{"compound": "B2 PdAl", "method": "MS2", "average DOS within approximately ±0.2 eV of the Fermi level [states/eV per atom]": 0.311, "mean Fermi velocity ⟨vF⟩ [10⁵ m/s]": 10.03}